DFT results

At the r2SCAN level, Ti3V2Re4Pd in P4/mmm shows a volumetric mass density of 12.51 g/cm³, a ΔE vs. competing phases of 44 meV/atom, a cohesive energy per atom of 6.24 eV per atom and a DOS(E_F) of 0.44 per eV per atom. At the r2SCAN level, Pt₅RuNi₆ in Pmmm shows a volumetric mass density of 15.14 g/cm³, a ΔE vs. competing phases of 38 meV/atom, a cohesive energy per atom of 5.29 eV per atom and a DOS(E_F) of 0.93 per eV per atom. At the r2SCAN level, SrAu2Al2 in P4/nmm shows a volumetric mass density of 8.38 g/cm³, a ΔE vs. competing phases of 8 meV/atom, a cohesive energy per atom of 3.86 eV per atom and a DOS(E_F) of 0.45 per eV per atom. According to r2SCAN+rVV10, PdNiAs₄ in P2₁/c has a volumetric mass density of 7.63 g/cm³, a ΔE vs. competing phases of 17 meV/atom, a cohesive energy per atom of 3.91 eV per atom and a DOS(E_F) of 0.20 per eV per atom. At the r2SCAN level, PdBaS in I4/mmm shows a volumetric mass density of 5.29 g/cm³, a ΔE vs. competing phases of 276 meV/atom and a cohesive energy per atom of 4.37 eV per atom. According to r2SCAN+U, CrGaFeO₄ in P4₁22 has a volumetric mass density of 5.50 g/cm³ and a ΔE vs. competing phases of 3 meV/atom. According to r2SCAN, MgBe2H6 in Ibam has a volumetric mass density of 0.93 g/cm³, a ΔE vs. competing phases of 22 meV/atom and a cohesive energy per atom of 2.72 eV per atom. According to r2SCAN, AgYF₄ in Pnma has a volumetric mass density of 5.79 g/cm³, a ΔE vs. competing phases of -9 meV/atom and a cohesive energy per atom of 5.12 eV per atom. At the r2SCAN+rVV10 level, B₃AsO₆ in P2₁2₁2₁ shows a volumetric mass density of 2.61 g/cm³. At the r2SCAN level, ZnRuMo₈ in C2/m shows a volumetric mass density of 10.13 g/cm³, a ΔE vs. competing phases of 68 meV/atom, a cohesive energy per atom of 5.25 eV per atom and a DOS(E_F) of 0.59 per eV per atom. At the r2SCAN level, In₂Ni₃Sb in P6/mmm shows a volumetric mass density of 8.57 g/cm³, a ΔE vs. competing phases of 76 meV/atom, a cohesive energy per atom of 3.72 eV per atom and a DOS(E_F) of 0.67 per eV per atom. At the LDA level, ordered K₀.₅Li₀.₅Sn in I4₁/acd shows a volumetric mass density of 3.60 g/cm³ and a ΔE vs. competing phases of 101 meV/atom. At the r2SCAN level, Sc₂₁RbSe₃₀ in C2/m shows a volumetric mass density of 4.17 g/cm³, a ΔE vs. competing phases of 25 meV/atom, a cohesive energy per atom of 5.04 eV per atom and a DOS(E_F) of 0.16 per eV per atom. According to r2SCAN, NaSrScMoO6 in Pc has a volumetric mass density of 4.68 g/cm³, a ΔE vs. competing phases of 63 meV/atom and a cohesive energy per atom of 5.80 eV per atom. According to r2SCAN+rVV10, 2Ha-tantalum diselenide has a volumetric mass density of 8.43 g/cm³. Measurements on TaSe2 (P63/mmc) find a density of 8.669 g/cm³ (2H). At the r2SCAN+rVV10 level, VNb₃ in Fm-3m shows a volumetric mass density of 8.03 g/cm³, a ΔE vs. competing phases of 60 meV/atom, a cohesive energy per atom of 6.28 eV per atom and a DOS(E_F) of 0.92 per eV per atom. At the r2SCAN+rVV10 level, CdSb₂O₆ in P321 shows a volumetric mass density of 6.78 g/cm³, a ΔE vs. competing phases of -44 meV/atom and a cohesive energy per atom of 4.28 eV per atom. At the r2SCAN+rVV10 level, BiRaLiTe₃ in Cmcm shows a volumetric mass density of 6.74 g/cm³, a ΔE vs. competing phases of -16 meV/atom and a cohesive energy per atom of 3.31 eV per atom. According to r2SCAN+rVV10, Zn₉CuS₉I in Pmc2₁ has a volumetric mass density of 4.40 g/cm³, a ΔE vs. competing phases of 25 meV/atom and a cohesive energy per atom of 3.28 eV per atom. According to r2SCAN+rVV10, MoMgBa₂O₆ in Fm-3m has a volumetric mass density of 6.21 g/cm³ and a cohesive energy per atom of 5.89 eV per atom. At the r2SCAN level, In₃CuGd₁₂O₂₄ in R-3 shows a volumetric mass density of 7.54 g/cm³, a ΔE vs. competing phases of 22 meV/atom and a cohesive energy per atom of 6.34 eV per atom. At the r2SCAN level, La2Si2O7 in C2/m shows a volumetric mass density of 4.58 g/cm³, a ΔE vs. competing phases of 62 meV/atom and a cohesive energy per atom of 6.80 eV per atom. When La2Si2O7 (type G (pseudo-orthorhombic, P21/n), P21/c) is measured, the density is 4.71 g/cm³ (powder, X-ray density). According to r2SCAN, ordered Ba₀.₇₅Sr₀.₂₅O in Pm-3m has a volumetric mass density of 5.74 g/cm³, a ΔE vs. competing phases of 36 meV/atom and a cohesive energy per atom of 5.19 eV per atom. According to r2SCAN, ordered Sr₀.₅Ca₀.₅UO₄ in C2/m has a volumetric mass density of 7.65 g/cm³, a ΔE vs. competing phases of 6 meV/atom and a cohesive energy per atom of 6.59 eV per atom. According to r2SCAN+rVV10, Cs₄TeO₅ in I4 has a volumetric mass density of 5.35 g/cm³ and a cohesive energy per atom of 3.60 eV per atom. At the r2SCAN level, BiSc3S6 in P21/m shows a volumetric mass density of 4.24 g/cm³, a ΔE vs. competing phases of 46 meV/atom and a cohesive energy per atom of 4.90 eV per atom. At the r2SCAN level, LaIr4Hg in P63mc (no spin) shows a volumetric mass density of 16.92 g/cm³, a cohesive energy per atom of 5.78 eV per atom and a DOS(E_F) of 0.576 per eV per atom. According to r2SCAN, In₄Ni₁₂N₃ in Im-3m has a volumetric mass density of 9.08 g/cm³, a ΔE vs. competing phases of 14 meV/atom, a cohesive energy per atom of 4.32 eV per atom and a DOS(E_F) of 0.30 per eV per atom. According to r2SCAN, Na2PtAl2 in R-3m has a volumetric mass density of 5.40 g/cm³, a ΔE vs. competing phases of 142 meV/atom, a cohesive energy per atom of 3.45 eV per atom and a DOS(E_F) of 0.30 per eV per atom. At the r2SCAN level, CuPS in Pbcn shows a volumetric mass density of 4.06 g/cm³, a ΔE vs. competing phases of 4 meV/atom and a cohesive energy per atom of 3.71 eV per atom. According to PBEsol, SnZr₃O₈ in Ia-3 has a volumetric mass density of 6.39 g/cm³ and a ΔE vs. competing phases of 81 meV/atom. At the r2SCAN level, NiRb₂As₂ in Cmcm shows a volumetric mass density of 4.34 g/cm³, a ΔE vs. competing phases of -27 meV/atom and a cohesive energy per atom of 2.90 eV per atom.